Crystal	Space group	System	Functional	Remark	Result
marcasite-type ruthenium diarsenide(101) surface	-	top layer As, then Ru	r2SCAN meta-GGA	-	isotropic surface stress f (tensile positive) 0.4 N/m
La6Mg23C	Fm-3m	(110) surface, ending in half a plane of Mg over La2Mg11C	r2SCAN meta-GGA	-	WF 3.42 eV
antifluorite dicalcium germanide	-	Ge_i defect	r²SCAN with HSE06 band edges	further charges may be stable	trap level E_t − E_v (+2/+1) 0.61 eV; trap depth E_c − E_t (+2/+1) 0.42 eV; trap level E_t − E_v (+1/0) 0.88 eV; trap depth E_c − E_t (+1/0) 0.15 eV
Ba5Ag2	C2/c	(100) surface, ending in Ba over Ag	r2SCAN meta-GGA	-	change in distance of the outermost Ba atoms from the slab midplane on relaxation -0.23 Å
Y3Pd5(111) surface	Cmcm	top layer Y, then Y and 2 Pd	r2SCAN meta-GGA	-	isotropic surface stress f (tensile positive) 2.6 N/m
A15 Ti3Sb(100) surface	-	top layer half a plane of Ti, then Ti2Sb	r2SCAN meta-GGA	-	WF 3.39 eV
IrSb2	P2_1/c	-	r²SCAN with HSE06 band edges	-	p-type pinning level above the valence band edge -0.78 eV; E_C − E_F at the n-type dopability limit -0.87 eV
La2ZnO4(010) surface	C2/m	top layer La2ZnO4, then La2ZnO4, from the bulk band edges	r2SCAN meta-GGA	-	EA 1.02 eV